In experiments on unstrained B (β-rhombohedral, R-3m), the electron mass is 4.5 m_e. With DFT-PBEsol, we obtain for alpha-boron ((10-10) biaxial strain, ε∥ = -2.4%, ε⊥ = 0) an electron effective mass m* of 1.61 m0.

Measurements on unstrained TiO2 (anatase, I41/amd) find an electron mass of 1 m_e (approximate). Calculations on titanium dioxide (P3221) (+2.4% (11-20) biaxial strain) with GFN1-xTB (tight binding) (remark: doubtful) yield an electron effective mass m* of 2.23 m0.

With GFN1-xTB (tight binding), we obtain for GeSi2N4 (P21/m) (under +3% shear between [010] and [100]) an electron effective mass m* of 0.98 m0.

Calculations on CaPbTi2O6 (P4/mmm) with PBEsol+U (remark: doubtful) yield an electron effective mass m* of 0.67 m0.